DFT results

When BeSiAs2 in #26 is calculated with HSE06 with spin-orbit coupling, the ΔEg (smallest vertical gap minus band gap, HSE06 with SOC) is 0.31 eV and the HSE06 band gap reduction due to spin-orbit coupling is 0.10 eV. When AsP in #58 is calculated with HSE06 with spin-orbit coupling, the ΔEg (smallest vertical gap minus band gap, HSE06 with SOC) is 0.07 eV and the HSE06 band gap reduction due to spin-orbit coupling is 0.00 eV. We ran HSE06 with spin-orbit coupling on CsPd2S3 in R-3m and found that its ΔEg (smallest vertical gap minus band gap, HSE06 with SOC) is 0.00 eV and its HSE06 band gap reduction due to spin-orbit coupling is 0.02 eV. We ran HSE06 with spin-orbit coupling on PdSeS in #14 and found that its ΔEg (smallest vertical gap minus band gap, HSE06 with SOC) is 0.74 eV and its HSE06 band gap reduction due to spin-orbit coupling is 0.00 eV. We ran HSE06 with spin-orbit coupling on Ag2SrGeSe4 in #23 and found that its ΔEg (smallest vertical gap minus band gap, HSE06 with SOC) is 0.04 eV and its HSE06 band gap reduction due to spin-orbit coupling is 0.00 eV. We ran HSE06 with spin-orbit coupling on In6AsP5 in #156 and found that its ΔEg (smallest vertical gap minus band gap, HSE06 with SOC) is 0.00 eV and its HSE06 band gap reduction due to spin-orbit coupling is 0.10 eV. We ran HSE06 with spin-orbit coupling on NbKO2 in #194 and found that its ΔEg (smallest vertical gap minus band gap, HSE06 with SOC) is 0.37 eV and its HSE06 band gap reduction due to spin-orbit coupling is 0.00 eV. We ran HSE06 with spin-orbit coupling on Na2Pb2TeSe2 in R-3m and found that its ΔEg (smallest vertical gap minus band gap, HSE06 with SOC) is 0.00 eV and its HSE06 band gap reduction due to spin-orbit coupling is 0.66 eV. We ran HSE06 with spin-orbit coupling on skippenite (Bi2TeSe2) and found that its ΔEg (smallest vertical gap minus band gap, HSE06 with SOC) is 0.00 eV and its HSE06 band gap reduction due to spin-orbit coupling is 1.01 eV. We ran HSE06 with spin-orbit coupling on BeSi2C2 in #156 and found that its ΔEg (smallest vertical gap minus band gap, HSE06 with SOC) is 2.23 eV and its HSE06 band gap reduction due to spin-orbit coupling is 0.00 eV. When GaBe2CuTe4 in #31 is calculated with HSE06 with spin-orbit coupling, the ΔEg (smallest vertical gap minus band gap, HSE06 with SOC) is 0.51 eV and the HSE06 band gap reduction due to spin-orbit coupling is 0.24 eV. When Te4S5 in #5 is calculated with HSE06 with spin-orbit coupling, the ΔEg (smallest vertical gap minus band gap, HSE06 with SOC) is 0.35 eV and the HSE06 band gap reduction due to spin-orbit coupling is 0.18 eV. We ran HSE06 with spin-orbit coupling on Mo2BiNaO8 in #82 and found that its ΔEg (smallest vertical gap minus band gap, HSE06 with SOC) is 0.47 eV and its HSE06 band gap reduction due to spin-orbit coupling is 0.38 eV. We ran HSE06 with spin-orbit coupling on Hg4CdS5 in P3m1 and found that its ΔEg (smallest vertical gap minus band gap, HSE06 with SOC) is 0.00 eV and its HSE06 band gap reduction due to spin-orbit coupling is 0.03 eV. We ran HSE06 with spin-orbit coupling on SnAgNaTe2 in #62 and found that its ΔEg (smallest vertical gap minus band gap, HSE06 with SOC) is 0.16 eV and its HSE06 band gap reduction due to spin-orbit coupling is 0.07 eV. When Pb3Se2S in #59 is calculated with HSE06 with spin-orbit coupling, the ΔEg (smallest vertical gap minus band gap, HSE06 with SOC) is 0.00 eV and the HSE06 band gap reduction due to spin-orbit coupling is 0.54 eV. We ran HSE06 with spin-orbit coupling on LuBiO4 in P2/c and found that its ΔEg (smallest vertical gap minus band gap, HSE06 with SOC) is 0.05 eV and its HSE06 band gap reduction due to spin-orbit coupling is -0.04 eV. We ran HSE06 with spin-orbit coupling on Li2SnGeS4 in Cm and found that its ΔEg (smallest vertical gap minus band gap, HSE06 with SOC) is 0.04 eV and its HSE06 band gap reduction due to spin-orbit coupling is 0.04 eV. We ran HSE06 with spin-orbit coupling on ZnCuRbTe2 in #119 and found that its ΔEg (smallest vertical gap minus band gap, HSE06 with SOC) is 0.00 eV and its HSE06 band gap reduction due to spin-orbit coupling is 0.24 eV. We ran HSE06 with spin-orbit coupling on BiKTe2 in #15 and found that its ΔEg (smallest vertical gap minus band gap, HSE06 with SOC) is 0.16 eV and its HSE06 band gap reduction due to spin-orbit coupling is 0.36 eV. When Lu2AgCuS4 in P3m1 is calculated with HSE06 with spin-orbit coupling, the ΔEg (smallest vertical gap minus band gap, HSE06 with SOC) is 0.39 eV and the HSE06 band gap reduction due to spin-orbit coupling is 0.02 eV. When AlCuGeSiP4 in #82 is calculated with HSE06 with spin-orbit coupling, the ΔEg (smallest vertical gap minus band gap, HSE06 with SOC) is 0.23 eV and the HSE06 band gap reduction due to spin-orbit coupling is 0.01 eV. When Hf3NiS6 in #11 is calculated with HSE06 with spin-orbit coupling, the ΔEg (smallest vertical gap minus band gap, HSE06 with SOC) is 0.11 eV and the HSE06 band gap reduction due to spin-orbit coupling is 0.00 eV. When Al3InSb4 in #25 is calculated with HSE06 with spin-orbit coupling, the ΔEg (smallest vertical gap minus band gap, HSE06 with SOC) is 0.05 eV and the HSE06 band gap reduction due to spin-orbit coupling is 0.11 eV.